Simulation summary

A surface Al atom (bonded to 4 O; 2.7 Å below the surface's top heavy atom) of amorphous Al2O3 with 7.2 F per nm² was studied in HSE06 ΔSCF on r²SCAN+rVV10 geometries (remark: its lab check passed, but had no case like this; one small patch, and a learned potential made the glass; the surface is metastable, as it has a lower form; its calibration, in a metal, may not carry over), where its vacuum-referenced Al 2p3/2 core-level binding energy calibrated against one experimental peak equals 81.54 eV.

A surface Al atom (bonded to 3 N, and to F of the adsorbate; 0.1 Å above the adsorbate-free surface's top heavy atom) beside reacted CF2 (split into CF (on Al and N) and F (on Al)) on clean AlN(10-10) (coverage = 1.08/nm2) was studied in r²SCAN ΔSCF on r²SCAN+rVV10 geometries (remark: its lab check passed, but had no case like this; its calibration, in a metal, may not carry over; other products may be lower), where its BE(Al 2p3/2) relative to E_vac of the surface prior to adsorption (single-line experimental calibration) equals 78.40 eV.

Within PBEsol ΔSCF on r²SCAN+rVV10 geometries, a surface Al atom (bonded to 6 Ru and 2 Al, and to O of the adsorbate; 0.1 Å above the adsorbate-free surface's top heavy atom) beside intact adsorbed acetylacetone (enol) on clean RuAl(110) (coverage = 1.00/nm2) (remark: its lab check passed, but had no case like this; its calibration, in a metal, may not carry over) is found to have an Al 2p3/2 core-level binding energy (CLBE, Fermi-level reference, aligned to one measured peak) of 72.38 eV.